Simulation summary

r2SCAN meta-GGA predicts that BaSrTi2O6 (I4mm, #107) has a quadrupole coupling size (Sr) of 0.653 MHz, a highest NQR line (Sr) of 0.109 MHz, a field gradient Vzz (Ti) of 1.02 ×10²¹ V/m², a field gradient's asymmetry (Ti) of 0.34, a quadrupole coupling size (Ti) of 6.07 MHz and a highest NQR line (Ti) of 1.29 MHz.
r2SCAN meta-GGA predicts that Ca2Ni3Ge5 (Ibam) has a unscreened plasma energy of free electrons of 3.67 eV, a least unscreened plasma energy over polarisations of 3.38 eV, a lowest plasmon of 16.20 eV, a plasmonic quality −ε1/ε2 at 633 nm of 0.19, a sunlight absorbed by an opaque piece of 41 % and a daylight through a 10 nm film of 32 %.